According to DFT (r2SCAN), URh2O6 (space group P42/mnm, No. 136) has a magnetic moment of 0.00 μB per atom.
At the hybrid DFT (HSE06) level, Ba3GeO (space group Imma, No. 74) shows a magnetic moment of 0.00 μB per atom.
According to DFT (r2SCAN), KSi2N3 (space group Cmc21, No. 36) has a magnetic moment of 0.00 μB per atom.
According to DFT (r2SCAN), CaZrH6 (space group Pm-3) has a magnetic moment of 0.00 μB per atom.
At the DFT (r2SCAN) level, B32 sodium thallide shows a magnetic moment of 0.00 μB per atom.
At the r2SCAN+rVV10 level, CdCaSb2 (space group P4/nmm, No. 129) shows a magnetic moment of 0.00 μB per atom.
At the r2SCAN+rVV10 level, YCBr (space group C2/m, No. 12) shows a magnetic moment of 0.00 μB per atom.
According to DFT (r2SCAN), AlLa4 (space group I4/m, No. 87) has a magnetic moment of 0.00 μB per atom.
At the DFT (r2SCAN) level, CrSmS3 (space group Pnma, No. 62) (remark: 4f moments left out) shows a magnetic moment of 0.00 μB per atom.
According to r2SCAN+D4, cadmium uranate (CdUO4) (space group R-3m, No. 166) has a magnetic moment of 0.00 μB per atom.
At the DFT (r2SCAN) level, perovskite GaYO3 shows a magnetic moment of 0.00 μB per atom.
At the DFT (r2SCAN) level, cadmium dolomite (MgCdC2O6) shows a magnetic moment of 0.00 μB per atom.
At the r2SCAN+rVV10 level, CeK2F6 (space group P-62m, No. 189) shows a magnetic moment of 0.00 μB per atom.
At the DFT (PBEsol) level, Sc2B (space group R-3m, No. 166) shows a magnetic moment of 0.00 μB per atom.
According to DFT (r2SCAN), Pr2Sc2As2O3 (space group I4/mmm) (remark: 4f moments left out) has a magnetic moment of 0.00 μB per atom.
At the DFT (r2SCAN) level, Rh4Mg3As (space group Im-3m, No. 229) shows a magnetic moment of 0.00 μB per atom.
At the DFT (r2SCAN) level, Zn3BO3As (space group R3c, No. 161) shows a magnetic moment of 0.00 μB per atom.
According to DFT (r2SCAN), Pd2AgS3 (space group P-3m1, No. 164) has a magnetic moment of 0.00 μB per atom.
According to hybrid DFT (HSE06), SiSeS (space group Ima2, No. 46) has a magnetic moment of 0.00 μB per atom.
According to r2SCAN+rVV10, Ga2LiNaTe4 (space group C2, No. 5) has a magnetic moment of 0.00 μB per atom.
According to DFT (r2SCAN), Ca2SbO6H3 (space group Pmn21, No. 31) has a magnetic moment of 0.00 μB per atom.
According to DFT (PBEsol), Fe2YB2 (space group I4/mmm, No. 139) has a magnetic moment of 0.00 μB per atom.
According to r2SCAN+rVV10, Sr2CuSbI2 (space group R3m) has a magnetic moment of 0.00 μB per atom.
At the r2SCAN+D4 level, TaHgO3 (space group P-31m, No. 162) shows a magnetic moment of 0.00 μB per atom.
According to r2SCAN+rVV10, Ag5NaAs (space group P4/nmm, No. 129) has a magnetic moment of 0.00 μB per atom.
At the DFT (r2SCAN) level, Al6TcTi (space group P4/mmm, No. 123) (remark: the magnetic order is undecided) shows a magnetic moment of 0.00 μB per atom.
At the DFT (r2SCAN) level, Ti2PbCaO6 (space group Pmm2, No. 25) shows a magnetic moment of 0.00 μB per atom.
At the DFT (r2SCAN) level, sodium trioxovanadate(V) (NaVO3) (space group Cc, No. 9) shows a magnetic moment of 0.00 μB per atom.
According to r2SCAN+rVV10, GaRhZr (space group P-62m, No. 189) has a magnetic moment of 0.00 μB per atom.
According to DFT (r2SCAN), PdSiS (space group P213, No. 198) has a magnetic moment of 0.00 μB per atom.
At the r2SCAN+rVV10 level, valentinite (antimony(III) oxide) shows a magnetic moment of 0.00 μB per atom.
At the DFT (r2SCAN) level, Be3Ir (space group Pm-3m, No. 221) shows a magnetic moment of 0.00 μB per atom.